Computed values

loss of one H atom from adsorbed HN(CH3)2 to the surface, forming N(CH3)2* and H*, on Al-terminated Ni2Al3(10-11) was studied in harmonic transition-state theory on rev-vdW-DF2 (remark: this method missed its lab check on barriers), where its log10 of the rate constant of the forward reaction in s⁻¹ at 200 °C equals 7.3, its log10 of the rate constant of the forward reaction in s⁻¹ at 300 °C equals 8.4, its log10 of the rate constant of the forward reaction in s⁻¹ at 400 °C equals 9.2, its base-10 logarithm of the per-site reverse rate constant in s⁻¹ at 300 °C and unit coverages equals 1.7 and its log10 of the reactive sticking coefficient at 300 °C equals 0.0. A Ga atom (bonded to 4 O at 1.80 to 1.87 Å) in amorphous oxide of In and Ga in the atomic ratio 1:2 (quenched structure 7, no defects) was studied in r²SCAN (remark: such values missed their lab check; a learned potential made the glass; the sign means little, as η is near 1), where its ⁷¹Ga quadrupole coupling constant (C_Q) equals 11.8 MHz and its EFG asymmetry parameter η equals 0.96. Within PBEsol on HSE06 geometries, Lu on Hf's site in HfO2 (Pca21) (charge +1, spin 1, about C1 symmetry, nucleus: Lu with 7 O at 2.13 to 2.39 Å, part of the defect, 2.35 Å from the atom with the most spin) (remark: a lower, rearranged state exists; the electron may be partly the host's own) is found to have a site spin magnetisation (Voronoi-cell integration) of 0.019 electrons. A surface O atom (bonded to 3 Cu, and to C of the adsorbate; 0.2 Å below the adsorbate-free surface's top heavy atom) beside intact adsorbed hexafluoroacetylacetone (enol) on bare Cu2O(111) (coverage 0.81 per nm²) was studied in r²SCAN on r²SCAN+rVV10 geometries (remark: another termination may be more stable; the surface is metastable, as it has a lower form; includes a rearrangement of the slab; at best metastable, as a reacted form is lower), where its ground-state q_Bader(O) equals -1.08 e and its final-state Bader charge of O, including the core-hole charge equals -0.71 e. (Be, Zr)-codoped w-GaN with Be on 4.17% and Zr on 4.17% of cation sites (σ = 0, Ga44Be2Zr2N48 SQS (one configuration), lowest path found for P reversal of 48 f.u., no constraint on the path) was studied in r²SCAN+rVV10 (remark: not checked against measurements), where its polarization reversal barrier equals 113.4 meV per formula unit. Within harmonic transition-state theory on optB88-vdW//rev-vdW-DF2, the elementary step SiClCH2CHCH2* → CH2CHCH2* + SiCl* over (Ni,Si)-terminated NiSi(010) indexed with b < a < c (remark: the same calculation in rev-vdW-DF2 missed its lab check on barriers) is found to have a log10 of the rate constant of the forward reaction in s⁻¹ at 200 °C of 2.0, a log10 of the rate constant of the forward reaction in s⁻¹ at 300 °C of 4.0, a log10 of the rate constant of the forward reaction in s⁻¹ at 400 °C of 5.4 and a base-10 logarithm of the per-site reverse rate constant in s⁻¹ at 300 °C and unit coverages of 3.8. The band of the C-H stretch of CH bonded to two C and Ru (4 modes per cell) at the reacting site before the step C5H5* + H* → CpH (earlier: CpH dissociates at a bond to H) on clean Ru(0001) surface (cell area 1.0 nm²) was studied in PBEsol, where its average bond length for the stretching mode equals 1.094 Å. the surface reaction SiH(ads) → H(ads) + Si(ads) on Ir(100) was studied in harmonic transition-state theory on optB88-vdW//rev-vdW-DF2 (remark: the same calculation in rev-vdW-DF2 missed its lab check on barriers), where its log10 of the rate constant of the forward reaction in s⁻¹ at 200 °C equals 4.8, its log10 of the rate constant of the forward reaction in s⁻¹ at 300 °C equals 6.2, its log10 of the rate constant of the forward reaction in s⁻¹ at 400 °C equals 7.3 and its base-10 logarithm of the per-site reverse rate constant in s⁻¹ at 300 °C and unit coverages equals 5.1. A Zn atom (with a share of the trapped electrons; neighbours O at 1.94 and 1.97 Å; nearest metal Zn at 2.37 Å; 2.89 Å from the defect) at interstitial H (charge -1; as a hydroxyl; nearest metals Ga at 2.4 Å, Zn at 2.4 Å, Zn at 2.5 Å, Zn at 2.6 Å and Zn at 2.7 Å) in amorphous oxide of Ga and Zn in the atomic ratio 1:2 was studied in r²SCAN ΔSCF (remark: not checked against measurements; a learned potential made the glass; metals trap two of the electrons, and in HSE06 such forms are almost never as stable as charge +1; without the cell's charged background, about 0.2 eV higher per unit of positive charge), where its Zn 2p binding energy relative to the average for zinc in the defect-free film equals -0.07 eV. Vacancy-mediated Ni diffusion in MoP (P-6m2, no. 187) (Mo-site species + V_Mo pair, chemical-potential range cut off by elemental precipitation or spontaneous vacancies, stability against other compounds not imposed) was studied in PBEsol on r²SCAN geometries (remark: the same calculation in r2SCAN missed its lab check; diffusion in real samples may be far faster), where its Mo-rich activation energy for diffusion via equilibrium vacancies equals 6.14 eV and its P-rich activation energy for diffusion via equilibrium vacancies equals 4.61 eV. Within r²SCAN on r²SCAN+rVV10 geometries, a surface C atom (bonded to 3 H, and to C of the adsorbate; 0.1 Å above the adsorbate-free surface's top heavy atom) beside reacted CF3COOH (turned into C3H4F3O2 (with CH3 from the slab, on Si)) on amorphous SiO2 bearing 2.1 trimethylsiloxy (OSiMe3) groups and 2.1 OH per nm² (θ = 0.69 nm⁻²) (remark: one small patch, and a learned potential made the glass; the surface is metastable, as it has a lower form; other products may be lower) is found to have a ground-state q_Bader(C) of -0.03 e and a final-state Bader charge of C, including the core-hole charge of -1.10 e. Within PBEsol ΔSCF on r²SCAN geometries, an O atom (bonded to 1 Ti at 1.95 Å and 2 Zr at 1.99 to 2.49 Å; 2.8 Å from the defect's centre; 2.0 Å into the monoclinic ZrO2(010) from the electrode's outer plane) at F on N's site (in the electrode's outer plane) in a stack of monoclinic ZrO2(010) between TiN(001) electrodes with 5.5 more O per nm² (remark: atoms' shifts narrowly missed their lab check; one small model of the interface; the shift's zero is unsure by a few tenths of an eV) is found to have a ΔEB(O 1s) with respect to the mean EB 3 to 5.5 Å from the metal in monoclinic ZrO2(010) without the defect of -0.80 eV, an O 1s initial-state BE shift relative to the average for atoms between 3 and 5.5 Å from the metal in pristine monoclinic ZrO2(010) of -0.32 eV and a total minus initial-state O 1s binding-energy shift, both referenced to the average 3–5.5 Å from the metal in monoclinic ZrO2(010) without the defect of -0.48 eV.